DFT results

[r2SCAN+rVV10] Ru(0001)-(2×2)-O (0.25 ML, hcp sites) after adsorption of 7.9 F/nm², cell area 1.01 nm² (remark: from a provisional projection): F-Ru ICOHP (avg.), added F attached to 1 Ru = -4.12 eV, ⟨ICOBI⟩(F–Ru), added F, CN_Ru = 1 = 0.47